We ran LDA on wurtzite mercury selenide and found that its energy relative to the rocksalt structure is -60.24 meV/atom.
When wurtzite zinc selenide is calculated with RPA@r2SCAN, the energy relative to the rocksalt structure is -302.4 meV/atom.